Calculated properties

compound  symmetry  case  functional  volume per atom [Å3/atom]
MoTa2W3  P2/m  -  AM05  16
tetragonal Ag2Ca2SeTeF2  #99  -  vdW-DF3-opt2  19
trigonal ZnPb2Se2Te  #164  -  r2SCAN-L  27
Hg2STe  P-4m2  +2% biaxial strain in the (001) plane  r2SCAN  31
Ag4AuSn  C2  -3.6% uniaxial strain along [001]  LDA  17
Cd2SSe  Pmm2  -  PET-MAD-S 1.6+D3(BJ) (machine-learned potential)  27
In4AlSb5  I-4  -  PBEsol  33
tetragonal Zn3S2Se  #119  -1.5% biaxial strain in the (100) plane  PBEsol  20